Q: What does DFT (r2SCAN) give for F6 Fe1 Mg1 Rb2 (I4/mmm)?
A: The atomic volume is 14 Å³/atom.